PBEsol gives CaZr2Ir2 in No. 139 ((001)-plane biaxial strain: -3%) a volume of 21 Å³ per atom.